Calculated properties

crystal	symmetry	case	theory	remark	result
baddeleyite-type HfO₂	-	nitrogen interstitial next to a zirconium dopant on a hafnium site, charge +1, C1 symmetry	RPBE at r²SCAN's lattice	-	⟨d(N–O)⟩ over 2 O neighbors of the defect N 1.493 Å
α-Al₂O₃	-	nitrogen dopant on an oxygen site, charge +3, C1 symmetry	r2SCAN meta-GGA	the structure may be metastable in r2SCAN	⟨d(N–O)⟩ over 2 O neighbors of the defect N 1.496 Å; total spin moment m_spin 0 μ_B
monoclinic ZrO₂	P2₁/c, No. 14	nitrogen interstitial, charge +3, C1 symmetry	RPBE at r²SCAN's lattice	-	⟨d(N–O)⟩ over 2 O neighbors of the defect N 1.283 Å